First-principles data

InScO$_3$ (P6$_3$/mmc), at 6 GPa; PBE0; theoretical bandgap: 4.45 eV
AlRuCo$_2$ (Fm$\bar{3}$m); LAK (remark: doubtful: it includes the strain energy of another functional's geometry); heat of formation: -0.28 eV per atom
In2AlP2As (P3m1); optB88-vdW; volume per atom: 25.9 Å^3/atom
Ni$_2$PdPt$_3$Fe$_2$ (Pmm2); MACE-MPA-0 (machine-learned potential); compression modulus: 215 GPa